Calculated properties

1. Y6N5F(010) surface (space group C2/m), t_film = 10.3 Å: HSE12s (remark: doubtful: it includes the strain energy of another functional's geometry) surface energy 2.54 J m-2
2. ScAlGeSe (space group I-4m2): HSE06 mean density of states in a window of roughly ±0.4 eV centred on EF 0.235 states/eV per atom
3. Ti5Ge3 (space group P6_3/mcm), Cd_{Ge} center, on 1 of 12 sublattice sites: HSE12s mean density of states in a window of roughly ±0.4 eV centred on EF 0.450 states/eV per atom
4. YBiO3 (space group R-3): WC formation energy per atom -2.43 eV atom⁻¹
5. Ti2W2AlC3 (space group P-6m2), Cd substituting for Al (next to 6 Al and 6 W), 12.5% Cd: GGA-PBEsol mean density of states in a window of roughly ±0.4 eV centred on EF 0.470 states/eV per atom
6. CoNiCu2 (space group R3m): GGA-PBEsol formation energy per atom 0.05 eV atom⁻¹
7. Bi2In2Te5S (space group Pm): rVV10 theoretical density 6.693 g/cc, average nearest-neighbor distance 2.934 Å, lattice parameter a 7.469 Å, cell length b 4.366 Å, lattice parameter c 10.39 Å, β (conventional cell) 105.2 °
8. Ca3PbH2(110) surface (space group Cmcm), t_film = 13.9 Å: HSE06 EA 2.76 eV